First-principles data

r²SCAN predicts that sodalite (Na4Al3Si3O12Cl) has a largest longitudinal piezoelectric stress constant of 0.28 C/m2, a max. longitudinal piezo coefficient d of 3.9 pC/N, a maximum shear piezoelectric coefficient d of 6.8 pC/N, a hydrostatic charge coefficient dh (absolute value) of 0.0 pC/N, a maximum longitudinal piezoelectric voltage coefficient of 89.4 mV m/N and a largest squared electromechanical coupling coefficient for thickness vibration of 1.7 %.

r²SCAN predicts that tetragonal Ta2FePdSn2 in I-42d has a largest longitudinal piezoelectric stress constant of 1.36 C/m2, a max. longitudinal piezo coefficient d of 8.9 pC/N, a maximum shear piezoelectric coefficient d of 19.0 pC/N, a hydrostatic charge coefficient dh (absolute value) of 0.0 pC/N, a maximum longitudinal piezoelectric voltage coefficient of 29.0 mV m/N and a largest squared electromechanical coupling coefficient for thickness vibration of 2.3 %.

r²SCAN predicts that monoclinic Fe2Se3S in Pm has a largest longitudinal piezoelectric stress constant of 0.11 C/m2, a max. longitudinal piezo coefficient d of 0.4 pC/N, a maximum shear piezoelectric coefficient d of 0.9 pC/N, a hydrostatic charge coefficient dh (absolute value) of 0.7 pC/N, a maximum longitudinal piezoelectric voltage coefficient of 2.4 mV m/N and a largest squared electromechanical coupling coefficient for thickness vibration of 0.0 %.

r²SCAN predicts that monoclinic SrAg2SiSe2S2 in C2 has a largest longitudinal piezoelectric stress constant of 0.54 C/m2, a max. longitudinal piezo coefficient d of 15.6 pC/N, a maximum shear piezoelectric coefficient d of 31.8 pC/N, a hydrostatic charge coefficient dh (absolute value) of 5.8 pC/N, a maximum longitudinal piezoelectric voltage coefficient of 106 mV m/N and a largest squared electromechanical coupling coefficient for thickness vibration of 2.8 %.

r²SCAN gives tetragonal HfTi2Ni4Sb4 in I-42m a largest longitudinal piezoelectric stress constant of 0.29 C/m2, a max. longitudinal piezo coefficient d of 2.1 pC/N, a maximum shear piezoelectric coefficient d of 3.9 pC/N, a hydrostatic charge coefficient dh (absolute value) of 0.0 pC/N, a maximum longitudinal piezoelectric voltage coefficient of 9.8 mV m/N and a largest squared electromechanical coupling coefficient for thickness vibration of 0.2 %.

r²SCAN gives trigonal CaSiTeO6 in P312 a largest longitudinal piezoelectric stress constant of 0.20 C/m2, a max. longitudinal piezo coefficient d of 1.3 pC/N, a maximum shear piezoelectric coefficient d of 3.9 pC/N, a hydrostatic charge coefficient dh (absolute value) of 0.0 pC/N, a maximum longitudinal piezoelectric voltage coefficient of 15.3 mV m/N and a largest squared electromechanical coupling coefficient for thickness vibration of 0.1 %.

r²SCAN gives NaI3O8 in P-4 a largest longitudinal piezoelectric stress constant of 0.68 C/m2, a max. longitudinal piezo coefficient d of 35.6 pC/N, a maximum shear piezoelectric coefficient d of 74.4 pC/N, a hydrostatic charge coefficient dh (absolute value) of 0.0 pC/N, a maximum longitudinal piezoelectric voltage coefficient of 226 mV m/N and a largest squared electromechanical coupling coefficient for thickness vibration of 10.7 %.

r²SCAN+U and HSE06 gives tetragonal FeCrTeO6 in P42nm a largest longitudinal piezoelectric stress constant of 0.27 C/m2, a max. longitudinal piezo coefficient d of 1.2 pC/N, a maximum shear piezoelectric coefficient d of 2.1 pC/N, a hydrostatic charge coefficient dh (absolute value) of 0.6 pC/N, a maximum longitudinal piezoelectric voltage coefficient of 11.2 mV m/N and a largest squared electromechanical coupling coefficient for thickness vibration of 0.1 %.